Calculated properties

## BaCuSiGe<sub>2</sub> in I4mm
LAK results
remark: doubtful: it includes the strain energy of another functional's geometry
formation energy: -0.20 eV per atom

## Mg<sub>2</sub>PtCu in Fm-3m
HSE results
remark: doubtful: it includes the strain energy of another functional's geometry
formation energy: -0.59 eV per atom

## W<sub>2</sub>Pt in I4/mcm
AM05 results
formation energy: 0.15 eV per atom

## Fe5SiAs in P4/mmm
HSE results
remark: doubtful: it includes the strain energy of another functional's geometry
formation energy: 0.08 eV per atom

## Ga<sub>2</sub>GeTe in I-42d
HSE results
formation energy: -0.25 eV per atom

## CaSc<sub>2</sub>Ni<sub>3</sub> in P4/mmm
TM results
formation energy: -0.25 eV per atom

## Mg<sub>2</sub>AuGa<sub>3</sub> in Pmm2
r2SCAN+rVV10 results
formation energy: -0.24 eV per atom

## TiTaRu2 in Cmcm
GGA-PBEsol results
formation energy: -0.53 eV per atom

## CsNaMg<sub>2</sub>As<sub>2</sub> in P4mm
OFR2 results
formation energy: -0.69 eV per atom

## YAlWS<sub>6</sub> in P312
GGA-PBEsol results
formation energy: -0.97 eV per atom

## SnGe3C6 in I-4m2
MACE-MPA-0 (machine-learned potential) results
formation energy: 0.80 eV per atom

## YLa in P-3m1
r2SCAN+SOC results
formation energy: 0.02 eV per atom

## TiSn2 in I4/mmm
PET-OMAD-S (machine-learned potential) results
formation energy: -0.20 eV per atom

## Pt<sub>2</sub>Cu<sub>2</sub>AsPS<sub>4</sub> in Cm
r2SCAN+SOC results
formation energy: -0.52 eV per atom

## NaInTiF<sub>6</sub> in P312
MS-B86bl results
formation energy: -2.81 eV per atom

## Zr<sub>6</sub>CN<sub>5</sub> in P-31m
DFT-LDA results
formation energy: -1.92 eV per atom

## Ti<sub>2</sub>TaMoC<sub>4</sub> in P2/m
HSE results
remark: doubtful: it includes the strain energy of another functional's geometry
formation energy: -0.73 eV per atom

## Ag<sub>2</sub>ZnSnTe<sub>4</sub> in I-42m
optB88-vdW results
remark: doubtful: it includes the strain energy of another functional's geometry
formation energy: -0.16 eV per atom

## CoNi<sub>3</sub>Al<sub>2</sub> in P2/m
optB88-vdW results
remark: doubtful: it includes the strain energy of another functional's geometry
formation energy: -0.41 eV per atom

## Pt<sub>3</sub>Pd<sub>3</sub>Ag<sub>3</sub>AlIn<sub>2</sub> in Cmm2
GGA-PBEsol results
formation energy: -0.37 eV per atom

## Ca<sub>6</sub>CuAu<sub>2</sub>Bi<sub>3</sub> in Immm
vdW-DF3-opt2 results
formation energy: -0.77 eV per atom

## Mo2Cr3Fe in R-3m
HSE results
formation energy: 0.94 eV per atom

## LaZnGaAl<sub>2</sub> in Imm2
GGA-PBEsol results
formation energy: -0.46 eV per atom

## HfTiVN<sub>3</sub> in P3m1
PET-OMat-S (machine-learned potential) results
formation energy: -1.52 eV per atom

## Cs2LaBiSe4 in P2/m
PBEsol+D3(BJ) results
formation energy: -1.29 eV per atom

## KAgZnS<sub>2</sub> in P2/c
SevenNet-l3i5 (machine-learned potential) results
formation energy: -0.74 eV per atom

## Ti<sub>4</sub>Fe in I4/m
r2SCAN+rVV10 results
formation energy: -0.06 eV per atom

## Ag<sub>2</sub>InAlO<sub>2</sub>Se<sub>2</sub> in P1
GGA-PBEsol results
remark: doubtful: it relaxed to a cell whose proportions differ from the given one's by over 8%
formation energy: -0.87 eV per atom

## PtCu<sub>2</sub>Al in P4/mmm
MACE-MPA-0 (machine-learned potential) results
formation energy: -0.49 eV per atom

## AuCuZnAl in F-43m
r²SCAN results
formation energy: -0.21 eV per atom

## BaAl in Cmcm
r²SCAN results
formation energy: -0.19 eV per atom

## ScPt<sub>6</sub>In in P4/mmm
GGA-PBEsol results
formation energy: -0.74 eV per atom